- As4Br3P3, freestanding sheet, -1.2% uniaxial strain along a shortest lattice vector: PBEsol calculated E_g 0.92 eV
- C2GeTi4Zn (space group P-6m2), +2% biaxial strain in the (10-10) plane: PBE c 13.62 Å, ρ 5.210 g/cm³, average nearest-neighbour interatomic distance 2.296 Å, shortest C nearest-neighbour distance 2.100 Å, longest C bond length in the first coordination shell 2.141 Å, lattice strain perpendicular to the (10-10) planes -0.930 %
- ordered Ge0.25Si0.75 (space group P3m1), -1% biaxial strain in the (10-10) plane: GFN1-xTB (tight binding) softest optical mode frequency at q = 0 (negative if unstable) 72.65 cm-1
- MgRuSn4 (space group I4/mcm), -2.4% biaxial strain in the (001) plane: PBE average DOS within approximately ±0.4 eV of the Fermi level 0.244 states/eV per atom, E_strained − E_unstrained 12.71 meV/atom, average in-plane stress (tensile positive) -4.137 GPa
- B4MnV (space group Pmmm), -2.4% biaxial strain in the (100) plane: MACE-MPA-0 (machine-learned potential) average volume per atom 7.3 Å3/atom
- ordered In0.4Ga0.6Sb (space group I-4m2): PET-OMat-S+D3(BJ) (machine-learned potential) C44 31.29 GPa
- Ba2BiNbO6 (space group Amm2): MACE-MPA-0 (machine-learned potential) (remark: without LO-TO splitting) ω_max(Γ) 705 cm-1
- B2CoFe (space group Pmn21), -0.75% biaxial strain in the (001) plane: PBE net magnetization 0.27 μ_B/atom
- ordered NbMoSe2.5S0.5 (space group Pm), +2.4% biaxial strain in the (001) plane: PBE (remark: doubtful: the average over energy may be far from the value at the Fermi level itself, and can even change the other way) average DOS within approximately ±0.2 eV of the Fermi level 0.420 states/eV per atom
- ordered InP0.5As0.5 (space group P-4m2): PBE+D3(BJ) average volume per atom 27.0 Å3/atom
- Al3As2P (space group P3m1): revPBE+D3(BJ) softest optical mode frequency at q = 0 (negative if unstable) 66.50 cm-1
- Pb6S2SeTe3 (space group P31m): r2SCAN E_f -0.42 eV atom⁻¹